DFT results

compound & symmetry & case & functional & remark & result \\
\hline
InAlO3 & Pm-3m & on the lattice of LaAlO3 & LDA & - & density of states within about 0.2 eV of the Fermi energy 0.350 states/eV per atom \\
tetragonal MgAu2O4 & I4_1/a, No. 88 & - & MACE-MPA-0 (machine-learned potential) & - & enthalpy of formation -0.92 eV/atom \\
CuIn4AlS8 & P-42m & - & PBEsol & - & minimum optical phonon frequency ω_min at the Γ point (imaginary modes negative) 49.55 1/cm \\
trigonal SrOs2O6 & P-31m, No. 162 & - & HSE12 & without LO-TO splitting & highest phonon wavenumber at q = 0 (without LO–TO splitting) 703 1/cm \\
monoclinic Bi4O2S2TeSe & Cm, No. 8 & - & PBEsol & - & electron effective mass m* 0.24 m_0 \\
cubic Ba2SrSc & F-43m, No. 216 & - & HSE06 & - & mean atomic volume 48.3 A^3/atom \\
cubic HfTaNbIr & F-43m, No. 216 & - & optB88-vdW & - & minimum optical phonon frequency ω_min at the Γ point (imaginary modes negative) 135.6 1/cm \\
trigonal Sc3InO6 & P-3m1, No. 164 & - & GW (G0W0 from HSE06) & - & calculated direct gap Eg,dir 4.838 eV \\
cubic Cs2KRhH6 & Fm-3m, No. 225 & - & HSE06 & - & νH 0.267; longitudinal wave speed cL in a polycrystal 3.142 km s⁻¹; polycrystalline shear wave velocity 1.772 km s⁻¹; elastic Debye temperature θD 226.2 K \\
Th3P4-type zirconium(IV) nitride & - & under biaxial strain of +2% in the (001) plane, other dimensions fixed & r²SCAN+SOC & - & elastic strain energy 10.93 meV atom⁻¹; average in-plane normal stress (+ tensile, − compressive) 7.221 GPa \\
2H-silicon carbide & - & uniaxial [1-100] strain of +1.2% & r²SCAN & - & average transverse strain -0.148 % \\
LaPt3Al2 & P6/mmm & +2.25% shear strain between [0001] and [11-20] & PBEsol & - & density of states within about 0.2 eV of the Fermi energy 0.325 states/eV per atom; elastic strain energy 1.978 meV atom⁻¹; shear stress 1.583 GPa \\
AuSn2 & R-3m & +2.25% shear strain between [11-20] and [0001] & rSCAN & - & density of states within about 0.2 eV of the Fermi energy 0.473 states/eV per atom; Fermi-surface average of vF 9.889 10⁵ m/s \\
monoclinic SrCu2SiSe2Te2 & C2, No. 5 & at the lattice parameters of BaCu2SiSe2Te2 & PET-MAD-S 1.6 (machine-learned potential) & - & minimum optical phonon frequency ω_min at the Γ point (imaginary modes negative) 38.67 1/cm \\
trigonal BaRhAsO6 & P312, No. 149 & - & LDA & doubtful: the cell isn't fully relaxed & mean atomic volume 13.8 A^3/atom \\
SF6 & Im-3m & at 8 GPa & HSE06+D3 & - & calculated energy gap 9.61 eV \\
trigonal In2AlP2Sb & P3m1, No. 156 & - & PBEsol & - & density of states within about 0.2 eV of the Fermi energy 0.055 states/eV per atom \\
monoclinic Cu2HgSnSe3Te & Cm, No. 8 & -1% equibiaxial strain in (010) & r²SCAN & - & mean atomic volume 25.7 A^3/atom \\
tetragonal LiBSe2 & I-42d, No. 122 & - & PBEsol & - & calculated direct gap Eg,dir 1.822 eV \\
tetragonal NiAgIn4 & P4/mmm, No. 123 & at 3 gigapascals & PBEsol & without LO-TO splitting & highest phonon wavenumber at q = 0 (without LO–TO splitting) 205 1/cm \\
cubic Ti3Bi & Pm-3n, No. 223 & - & PET-OMAD-S (machine-learned potential) & - & enthalpy of formation -0.21 eV/atom \\
Cd3Zn3SeTe5 & P3m1 & - & PET-MAD-S 1.6+D3(BJ) (machine-learned potential) & - & isotropic shear modulus μ (Hill approximation) 17.41 GPa; E_VRH 46.27 GPa; C11 67.47 GPa; C12 32.96 GPa; C13 29.07 GPa; C33 89.75 GPa \\
FrYO2 & P63/mmc & - & HSE06 & - & calculated energy gap 3.98 eV \\
tetragonal Sr3V2O6 & I4/mmm, No. 139 & - & r²SCAN & - & density of states within about 0.4 eV of the Fermi energy 0.364 states/eV per atom; spin polarization P close to the Fermi level 81.33 %; maximum spin magnetic moment on a single atom 1.435 Bohr magnetons \\